When Ge1 Ir7 [Fm3̄m, cubic] is calculated with SevenNet-l3i5 (machine-learned potential), the bulk modulus B is 336 GPa.
When YZrGe [I4/mmm] is calculated with PET-MAD-S 1.6 (machine-learned potential), the bulk modulus B is 76 GPa.
When Mn1 Se1 [P6₃/mmc, hexagonal] is calculated with DFT-LDA (remark: not the ground state), the bulk modulus B is 56 GPa.
We ran r2SCAN meta-GGA on Cu3 Ga1 Te4 [I4̄2m, tetragonal] (lattice parameters set to Ag₃GaTe₄ values) and found that its bulk modulus B is 23 GPa.
When EuOBr [R-3m] is calculated with SevenNet-l3i5 (machine-learned potential), the bulk modulus B is 22 GPa.
We ran EAM (force field) on Co1 Ni6 Pd1 Pt6 [Cm, monoclinic] and found that its bulk modulus B is 200 GPa.
We ran MACE-MPA-0 (machine-learned potential) on Au1 Pd3 Sb6 Sn2 [R3̄, rhombohedral] and found that its bulk modulus B is 73 GPa.
When Ga1 In1 N2 Y4 [P6̄m2, hexagonal] is calculated with HSE06 hybrid DFT, the bulk modulus B is 94 GPa.
We ran PET-OMat-S (machine-learned potential) on Al1 Co1 Nb1 Ru1 [F4̄3m, cubic] and found that its bulk modulus B is 199 GPa.
When Al4 In1 Ru5 [P4/mmm, tetragonal] is calculated with GGA-PBEsol, the bulk modulus B is 211 GPa.
When Ca2 O3 Zn1 [Immm, orthorhombic] is calculated with rigid-ion Morse (force field), the bulk modulus B is 128 GPa.
When C₇H₅AtO₂ [P2₁, monoclinic] is calculated with PET-MAD-S 1.6+D3(BJ) (machine-learned potential), the bulk modulus B is 11 GPa.
When Ag2 Ga1 Mg6 [P3̄m1, trigonal] is calculated with PET-MAD-S 1.6 (machine-learned potential), the bulk modulus B is 54 GPa.
We ran PET-MAD-S 1.6 (machine-learned potential) on Ge3 Y1 [Cmcm, orthorhombic] and found that its bulk modulus B is 77 GPa.
We ran EAM (force field) on Co1 Fe12 Pt3 [P4/mmm, tetragonal] (remark: doubtful: it relaxed to a cell whose proportions differ from the given one's by over 8%) and found that its bulk modulus B is 225 GPa.
When Nb1 Sn1 Zn2 [P4/mmm, tetragonal] is calculated with PET-MAD-S 1.6 (machine-learned potential), the bulk modulus B is 105 GPa.
We ran PET-MAD-S 1.6 (machine-learned potential) on Cd2 Hf1 N4 Zr1 [P2/m, monoclinic] (lattice parameters set to Mg₂HfZrN₄ values) and found that its bulk modulus B is 300 GPa.
When Be3 Hg2 S4 Se1 [I4̄m2, tetragonal] is calculated with GGA-PBEsol, the bulk modulus B is 77 GPa.
When Eu1 Hg1 [Pm3̄m, cubic] is calculated with HSE06 hybrid DFT, the bulk modulus B is 31 GPa.
We ran SevenNet-0 (machine-learned potential) on D022 ZrAl₃ and found that its bulk modulus B is 111 GPa.
When Cr2 Si3 Y2 [C2/m, monoclinic] is calculated with PET-OMat-S (machine-learned potential), the bulk modulus B is 91 GPa.
When Al5 C3 N1 [P6₃mc, hexagonal] is calculated with PET-MAD-S 1.6+D3(BJ) (machine-learned potential), the bulk modulus B is 159 GPa.
We ran r2SCAN meta-GGA on Au1 P1 Sr1 [I4̄m2, tetragonal] and found that its bulk modulus B is 72 GPa.
When As1 La1 Sb1 Y1 [R3m, rhombohedral] is calculated with GGA-PBEsol, the bulk modulus B is 68 GPa.